crystal, theory, remark, result
RbLaO2 (0001)/silver aluminum telluride (103) heterointerface, r2SCAN+rVV10 with HSE06 band edges, -, valence-band edge of the film above that of the substrate 0.674 eV; conduction-band edge of the film above that of the substrate 3.46 eV
hafnium oxide (111) (baddeleyite structure) covered by molybdenum (110), r2SCAN+rVV10, this method failed a lab check: a work of adhesion's change between two substrates, ideal work of separation 1.75 J/m^2; W_ad (capped at 2γ_metal) 1.75 J/m^2; contact angle θ 119 °